lutetium tantalate (space group Pc) | LDA | lowest ω_opt(Γ) (< 0 if imaginary) 91.48 1/cm
paraelectric hexagonal GaYO3 | SevenNet-l3i5 (machine-learned potential) | lowest ω_opt(Γ) (< 0 if imaginary) 99.49 1/cm
WNb3TaC5 (space group R3m) | PET-MAD-S 1.6 (machine-learned potential) | lowest ω_opt(Γ) (< 0 if imaginary) 63.91 1/cm
trigonal tellurium (space group P3_121) | LDA | lowest ω_opt(Γ) (< 0 if imaginary) 80.02 1/cm
yttrium oxide (space group P-3m1), in the La2O3 lattice | PBE | lowest ω_opt(Γ) (< 0 if imaginary) -92.38 1/cm | mean electronic dielectric constant ε_∞ 4.459 | n_∞ (orientational average) 2.112 | Δn (n_e − n_o) -0.013 [observed: unstrained Y2O3 (Ia-3): electronic permittivity 3.7 (from n squared), refractive index 1.92 (average index)]
rutile tin dioxide (space group P4_2/mnm), -1.5% isotropic strain within the (001) plane | RPBE | lowest ω_opt(Γ) (< 0 if imaginary) 103.0 1/cm
Sn3Pb3STe5 (space group Pmmm) | PBE | lowest ω_opt(Γ) (< 0 if imaginary) -84.33 1/cm
CuAu-ordered Ga2PAs | r2SCAN | lowest ω_opt(Γ) (< 0 if imaginary) 93.16 1/cm
wurtzite boron nitride, [1-100], [11-20] shear strain component = +3.38% | non-SCC DFTB (tight binding) | lowest ω_opt(Γ) (< 0 if imaginary) 461.1 1/cm
Be2MgN2 (space group P-3m1) | r2SCAN | lowest ω_opt(Γ) (< 0 if imaginary) 329.3 1/cm | mean electronic dielectric constant ε_∞ 4.370 | n_∞ (orientational average) 2.090 | Δn (n_e − n_o) 0.060
RbN2 (space group I4/mmm), (100)-plane biaxial strain: +1.5%, cell clamped out of plane | PBEsol | lowest ω_opt(Γ) (< 0 if imaginary) 157.7 1/cm
InTl2LiF6 (space group Fm-3m), -1% uniaxial strain parallel to [001] | PBE | lowest ω_opt(Γ) (< 0 if imaginary) 44.18 1/cm | mean electronic dielectric constant ε_∞ 3.074 | n_∞ (orientational average) 1.753 | Δn (n_e − n_o) 0.003
Co3RuN (space group C2) | PET-OMat-S (machine-learned potential) | lowest ω_opt(Γ) (< 0 if imaginary) -137.7 1/cm
TaNbN2 (space group Imm2) | PET-MAD-S 1.6 (machine-learned potential) | lowest ω_opt(Γ) (< 0 if imaginary) 188.9 1/cm
PtPd2Co2Fe5 (space group Amm2) | SevenNet-0 (machine-learned potential) | lowest ω_opt(Γ) (< 0 if imaginary) -95.86 1/cm
wurtzite indium phosphide, under uniaxial strain of +1.6% in the [1-100] direction, other dimensions fixed | SevenNet-l3i5 (machine-learned potential) | lowest ω_opt(Γ) (< 0 if imaginary) 65.63 1/cm
rhombohedral antimony, [0001], [1-100] shear strain component = +2.25% | PET-OMat-S (machine-learned potential) | lowest ω_opt(Γ) (< 0 if imaginary) 110.8 1/cm
SnZrO4 (space group Cmmm), -3% isotropic strain within the (010) plane | MACE-MPA-0 (machine-learned potential) | lowest ω_opt(Γ) (< 0 if imaginary) 77.29 1/cm
Co2FeSi (space group Fm-3m) | PBE | lowest ω_opt(Γ) (< 0 if imaginary) 232.6 1/cm
MoTaC2 (space group P4/mmm) | PBE | lowest ω_opt(Γ) (< 0 if imaginary) 138.4 1/cm
In2NAs (space group R3m) | r2SCAN | lowest ω_opt(Γ) (< 0 if imaginary) 54.41 1/cm
Al6P2As3Sb (space group Cm), +0.8% uniaxial strain parallel to [001] | PET-MAD-S 1.6 (machine-learned potential) | lowest ω_opt(Γ) (< 0 if imaginary) 79.68 1/cm
Sn3Se2Te (space group P-3m1), -0.75% isotropic strain within the (0001) plane | PBE | lowest ω_opt(Γ) (< 0 if imaginary) -42.38 1/cm
HfSrTe6, ultrathin sheet | PET-MAD-S 1.6 (machine-learned potential) | lowest ω_opt(Γ) (< 0 if imaginary) 21.64 1/cm
ruthenium (space group P6_3/mmc) | MACE-MPA-0 (machine-learned potential) | lowest ω_opt(Γ) (< 0 if imaginary) 104.0 1/cm
zinc silicon nitride (space group R-3m) | MACE-MPA-0 (machine-learned potential) | lowest ω_opt(Γ) (< 0 if imaginary) -94.14 1/cm
Al4PAs3 (space group P3m1) | PBE | lowest ω_opt(Γ) (< 0 if imaginary) 59.53 1/cm
hcp cobalt (space group P6_3/mmc), (0001)-plane biaxial strain: +2.4%, cell clamped out of plane | PET-OMat-S (machine-learned potential) | lowest ω_opt(Γ) (< 0 if imaginary) 145.0 1/cm
Ga7P4As3 (space group Cm) | GFN1-xTB (tight binding) | lowest ω_opt(Γ) (< 0 if imaginary) 58.25 1/cm
ZnCdS2 (space group P-4m2), -4.5% uniaxial strain parallel to [100] | Stillinger-Weber (force field) | lowest ω_opt(Γ) (< 0 if imaginary) 130.2 1/cm
rock-salt magnesium sulfide (space group Fm-3m), -1.5% uniaxial strain parallel to [001] | PBEsol | lowest ω_opt(Γ) (< 0 if imaginary) 234.2 1/cm | mean electronic dielectric constant ε_∞ 5.479 | n_∞ (orientational average) 2.341 | Δn (n_e − n_o) -0.013 [observed: unstrained MgS (Fm-3m): refractive index 2.271 (at 589 nm, 298 K); unstrained MgS (rock-salt, Fm-3m): electronic permittivity 5.11]
Hf2CaBaO6 (space group I-42m) | SevenNet-0 (machine-learned potential) | lowest ω_opt(Γ) (< 0 if imaginary) -96.50 1/cm